a fit to the RPA's screening (on r2SCAN's bands) run on zinc-blende ZnS finished: inverse range of the dielectric screening = 1.28 Å⁻¹
Our DFT code (r2SCAN) run on ZnTe, doped with 10^20.5 cm⁻³ Cu, grown at 320 °C with anion share 1 finished: log10 of the p-type carrier density in 1/cm³ = 20.47, log10 of the compensating charge concentration in cm⁻³ = 15.8, log10 concentration at the solubility limit (at./cm³) = 19.76, dopant chemical potential relative to saturation = 0.255 eV
HSE06 (33% exact exchange in cubic BN) with charge corrections run on BAs, doped with 10^19.2 cm⁻³ Be, grown at 900 °C with anion share 1 finished: acceptor energy level = 0.0488 eV
r2SCAN run on orthorhombic TaLaO4 finished: magnetic moment = 0.0 μ_B/atom
r2SCAN run on (211)-oriented Zn4P6N12S surface (I-43m) (remark: may be polar) finished: surface energy σ = 2.1 J/m²
VASP (PBEsol with hybrid band edges) run on CuGaSe2:Be ([Be] = 10^18 cm⁻³, growth temperature 600 °C, anion share 1, Cu share 0.8) finished: log10 of the p-type carrier density in 1/cm³ = 17.57, log10 of the compensating charge concentration in cm⁻³ = 20.04, log10 concentration at the solubility limit (at./cm³) = 20.51, dopant chemical potential relative to saturation = -0.449 eV
r2SCAN run on Si: the Si(001) surface with 1 B, 2 Cl and 2 H added, structure dfc5cd finished: ΔE vs. initial structure = 0.05 eV
r2SCAN+rVV10 run on ZrHf3CsN5 (R3m) finished: density ρ = 10.03 g/cc, energy relative to competing phases = 29 meV per atom, cohesive energy = 6.82 eV per atom, density of states at the Fermi level = 0.06 per eV per atom
Our DFT code (r2SCAN) run on SnO with Na impurities at 10^19.7 cm⁻³, grown at 250 °C under conditions corresponding to 1 on a scale from anion-poor (0) to anion-rich (1) (remark: an upper limit) finished: log10 of the compensating charge concentration in cm⁻³ = 12
LDA run on Ga3CoPr (I4mm) finished: cell volume per atom = 17 Å³/atom
r2SCAN run on Pt2Sc2O7 (Fd-3m) finished: E_form = -2.2 eV per atom
r2SCAN+rVV10 run on Rb2SF6 (Fm-3m) finished: density ρ = 3.55 g/cc, energy relative to competing phases = 64 meV per atom, cohesive energy = 3.40 eV per atom
r2SCAN run on (001)-oriented Pd6K2Sb surface (C2/m) finished: surface energy σ = 0.7 J/m²
r2SCAN+rVV10 run on Al2TeS2 (Cc) finished: theoretical electronic band gap = 1.8 eV
r2SCAN run on (211)-oriented Pd2YSi surface (Pnma) finished: work function = 4.0 eV
r2SCAN+rVV10 run on YLiS2 (P-3m1) finished: cell volume per atom = 20 Å³/atom
RPBE run on Pd3Au/Ir(111) surface finished: d-band center εd = -2.23 eV, min. ΔEex with the 2nd layer = 1.09 eV, residual of OH from the linear scaling relationship (LSR) = 0.11 eV
Our DFT code (r2SCAN) run on GaAs doped to 10^18.3 cm⁻³ with beryllium, grown at 575 °C in 10^−0.5 bar of hydrogen with the anion chemical potential a fraction 0.5 of the way from the anion-poor to the anion-rich limit, and subsequently annealed at 575 °C (remark: an upper limit) finished: log10 of the compensating charge concentration in cm⁻³ = 12
VASP (HSE06 on PBE+U geometries) run on calcium defect in Al22Ga14N36 finished: trap energy ET − EV = 1.055 eV, log10 of the hole-capture rate coefficient = -7.30 cm³/s, peak temperature in the DLTS spectrum = 496 K, coefficient of radiative electron capture = 0.176 10⁻¹³ cm³/s
Our DFT code (PBEsol) run on BN: monolayer hexagonal BN with 1 C and 1 O added, and 3 B removed, structure edb938 finished: ΔE vs. initial structure = -1.48 eV
r2SCAN run on (111)-oriented Ru3ScC surface (Pm-3m) finished: surface energy σ = 2.6 J/m²
Our DFT code (r2SCAN) run on La–MgS–Ge(110) junction with 3 atomic planes of MgS finished: n-type barrier height φBn = 0.133 eV
HSE (33% exact exchange) defect energies in mass action run on ZnTe doped to 10^18.06 cm⁻³ with arsenic, grown at 1000 °C in 10^−1 bar of hydrogen with the anion chemical potential a fraction 0.48 of the way from the anion-poor to the anion-rich limit, and subsequently annealed at 500 °C finished: log10 of the p-type carrier density in 1/cm³ = 17.91, log10 of the compensating charge concentration in cm⁻³ = 13.46
r2SCAN run on LiF finished: magnetic moment = 0.0 μ_B/atom